## isolated Cu atom dissolved interstitially in a-C:H (H atomic fraction 36%), net charge 0, mean of per-cell minimum-energy sites
DD-PBE0 on r2SCAN geometries results
remark: not checked against measurements; the glass is a bond-switching model; the glass settled further in some cells
solution energy relative to an isolated Cu atom: -1.31 eV

## extra indium atom in fluorosilicate glass (SiOF) with F content of 7%, q = +3 e, Fermi level in mid-gap, arithmetic mean over the global-minimum sites of the cells
HSE06 on r2SCAN geometries results
remark: not checked against measurements; the glass is a bond-switching model
solution energy relative to an isolated In atom: 4.47 eV

## orthorhombic Ni2Si (space group Pnma, no. 62), carbon trapped by the silicon vacancy, C neighboring 6 Ni, incl. Si vacancy formation, μ_C from CH4 with H2 as product, μ_Si from pure Si
r2SCAN+rVV10 on rescaled r2SCAN geometries results
remark: not checked against measurements
E_sol (no ZPE): 4.74 eV
E_sol incl. r2SCAN ZPE: 4.15 eV

## cubic Rh (space group Fm-3m, no. 225), B interstitial defect (B_i), lowest-energy site, B coordinated by 6 Rh, relative to α-rhombohedral B
r2SCAN results
remark: this method missed its lab check on heats of solution
E_sol (no ZPE): -0.21 eV

## added In atom in a-Al2O3, q = +1 e, Fermi level in mid-gap, arithmetic mean over the global-minimum sites of the cells
PBEsol on r2SCAN geometries results
remark: not checked against measurements; a learned potential made the glass
solution energy referenced to bulk In: 1.13 eV
solution energy relative to an isolated In atom: -1.59 eV

## cubic RuTi (space group Pm-3m, no. 221), Co dopant on a Ru site (Co_Ru)
r2SCAN results
remark: not checked against measurements
Co impurity formation energy, referenced to bulk Co and bulk Ru: 1.01 eV

## added Cu atom in a-CaMgSi2O6, q = -1 e, Fermi level in mid-gap, arithmetic mean over the global-minimum sites of the cells
PBEsol on r2SCAN geometries results
remark: not checked against measurements; a learned potential made the glass
solution energy referenced to bulk Cu: 3.48 eV
solution energy relative to an isolated Cu atom: -0.59 eV

## hydrogenated amorphous silicon carbonitride (a-SiCN:H, 39 at.% H, Si36N22C28H54 cell), one triplet O2 molecule, site of lowest insertion energy in one supercell, nearest atom of the unperturbed glass 2.79 Å from its center, tightest contact O–H 2.67 Å
rev-vdW-DF2 on r2SCAN+rVV10 geometries results
remark: not checked against measurements; the glass is a bond-switching model; the search can miss sites where the gas takes an electron or reacts
insertion energy (from the gas phase, negative when bound): -0.25 eV

## added Ir atom in a-HfO2, q = +2 e, Fermi level in mid-gap, arithmetic mean over the global-minimum sites of the cells
PBEsol on r2SCAN geometries results
remark: not checked against measurements; a learned potential made the glass; the glass settled further in some cells
solution energy referenced to bulk Ir: 3.59 eV
solution energy relative to an isolated Ir atom: -4.78 eV

## compacted SiO2 glass, one HF molecule, site of lowest insertion energy in one supercell, nearest atom of the unperturbed glass 2.58 Å from its center, tightest contact H–O 1.66 Å
r2SCAN on r2SCAN+rVV10 geometries results
remark: not checked against measurements; the glass is a bond-switching model
insertion energy (from the gas phase, negative when bound): -0.36 eV

## cubic NZr (space group Fm-3m, no. 225), hydrogen trapped by the zirconium vacancy, H coordinated by 1 N, vacancy formation energy included, H referenced to H2 gas and removed Zr to elemental Zr
r2SCAN+rVV10 on rescaled r2SCAN geometries results
remark: not checked against measurements
E_sol (no ZPE): 3.44 eV
E_sol incl. r2SCAN ZPE: 3.58 eV

## cubic AlRh (space group Pm-3m, no. 221), O interstitial defect (O_i), most favorable site, O 2-fold coordinated to Al, μ_O referenced to H2O consumed and H2 formed
r2SCAN+rVV10 on rescaled r2SCAN geometries results
remark: not checked against measurements
E_sol (no ZPE): 2.76 eV
E_sol incl. r2SCAN ZPE: 2.54 eV

## carbon-doped oxide (SiCOH) with one CH3 per Si (amorphous Si22C22O33H66 model), one He atom, site of lowest insertion energy in one supercell, nearest atom of the unperturbed glass 2.59 Å from its center, tightest contact He–H 2.67 Å
r2SCAN on r2SCAN+rVV10 geometries results
remark: not checked against measurements; the glass is a bond-switching model
insertion energy (from the gas phase, negative when bound): 0.01 eV

## Au (space group Fm-3m), interstitial O, most stable site, O next to 4 Au, O taken from O2 gas
r2SCAN+rVV10 on rescaled r2SCAN geometries results
remark: the same calculation in r2SCAN missed its lab check on heats of solution
E_sol (no ZPE): 1.16 eV
E_sol incl. r2SCAN ZPE: 1.18 eV

## organosilicate glass (SiCOH) with CH2 as a quarter of its bridges (modelled as Si32C16O48H32), one He atom, at one cell's lowest site, centred 3.18 Å from the nearest atom of the undisturbed glass, closest contact He to O 3.17 Å
rev-vdW-DF2 on r2SCAN+rVV10 geometries results
remark: not checked against measurements; the glass is a bond-switching model
insertion energy (from the gas phase, negative when bound): -0.04 eV

## tetragonal Al3Ti (space group I4/mmm, no. 139), hydrogen trapped by the aluminum vacancy, lowest-energy V_Al site, H coordination: 2 Ti + 2 Al, incl. E_f(V_Al), μ_H from H2(g), μ_Al from pure Al
RPBE on rescaled r2SCAN geometries results
remark: not checked against measurements
E_sol (no ZPE): 2.11 eV
E_sol incl. r2SCAN ZPE: 2.11 eV

## an extra Ir atom in amorphous Ta36Si14N50, relaxed from the largest voids, mean over sites
r2SCAN results
remark: not checked against measurements; a learned potential made the glass; the glass settled further at some sites
solution energy referenced to bulk Ir: 0.37 eV

## cubic AlIr (space group Pm-3m, no. 221), phosphorus trapped by the iridium vacancy, P neighboring 8 Al and 6 Ir, vacancy creation included, reference states: P2(g) for added P, elemental iridium for removed Ir
r2SCAN results
remark: not checked against measurements; the real crystal is probably full of vacancies, unlike this ideal one
E_sol (no ZPE): 2.78 eV
heat of solution with zero-point correction: 2.80 eV

## an extra Ag atom in amorphous WN, relaxed from the largest voids, mean over sites
PBEsol on r2SCAN geometries results
remark: not checked against measurements; a learned potential made the glass; the glass settled further at some sites
solution energy referenced to bulk Ag: 1.57 eV

## cubic NTi (space group Fm-3m, no. 225), Ag dopant on a Ti site (Ag_Ti)
PBEsol on r2SCAN geometries results
remark: not checked against measurements
Ag impurity formation energy, referenced to bulk Ag and bulk Ti: 6.93 eV

## amorphous SiOₓ with x = 1.75 (modelled as Si40O70), one H2 molecule, at one cell's lowest site, centred 3.08 Å from the nearest atom of the undisturbed glass, closest contact H to O 2.72 Å
r2SCAN+rVV10 results
remark: not checked against measurements; the glass is a bond-switching model
insertion energy (from the gas phase, negative when bound): -0.14 eV
zero-point energy (ZPE) contribution to the energy of solution: 0.05 eV

## TiAl (space group P4/mmm), F trapped at a vacancy of Ti, F next to 4 Ti, one Al atom moved from its own site to a site of Ti, including the vacancy's formation, F taken from F2 gas, removed Ti referred to the pure element
RPBE on rescaled r2SCAN geometries results
remark: not checked against measurements; run without spin, though r2SCAN would give the crystal moments
E_sol (no ZPE): -0.72 eV
E_sol incl. r2SCAN ZPE: -0.70 eV

## additional Zn atom in carbon-doped oxide (SiCOH) with one methyl per Si atom, net charge 0, mean of per-cell minimum-energy sites
r2SCAN+rVV10 on r2SCAN geometries results
remark: not checked against measurements; the glass is a bond-switching model
solution energy referenced to bulk Zn: 1.39 eV
solution energy relative to an isolated Zn atom: -0.29 eV

## hexagonal CW (space group P-6m2, no. 187), Li interstitial defect (Li_i)
RPBE on r2SCAN geometries results
remark: not checked against measurements
solution energy of Li relative to bulk Li: 2.67 eV